[r2SCAN+U] Sr2CoTi2O7 (space group C2/c): enthalpy of formation = -2.9 eV atom⁻¹
[hybrid DFT (HSE06)] orthorhombic K₂AuAlAs₂ (space group Ibam): calculated direct band gap = 0.87 eV
[r2SCAN+U+V] orthorhombic CsNiWCl₆ (space group Pmma), element: W: average Hubbard interaction ⟨U⟩ by the linear-response (LR) method at the r2SCAN level = 2.83 eV, metal–ligand ⟨V⟩ (LR, r2SCAN) = 0.24 eV
[DFT (r2SCAN)] monoclinic magnesium tungsten oxide: magnetic moment = 0.0 Bohr magnetons per atom
[derived from spin-polarised G₀W₀@HSE06] guyanaite (chromium oxide hydroxide) (space group Pmn2₁), start: HSE06: G₀W₀ quasiparticle gap opening relative to HSE06 = 0.63 eV
[hybrid DFT (HSE06)] monoclinic N₂S₃O₅ (space group Cm): calculated direct band gap = 3.89 eV
[r2SCAN+U] MnBr2 (space group Pnnm): max. atomic moment = 4.55 μ_B, magnetisation μ0M = 0.00 T, energy by which FM order is favored over the best competing order = -25 meV per magnetic atom [lab value: MnBr2 (CdI2 type, P-3m1): ordered moment = 5 μB (for Mn)]
[hybrid DFT (HSE06)] tetragonal Ba₈Bi₄H₂O (space group I4/mmm): calculated bandgap = 1.0 eV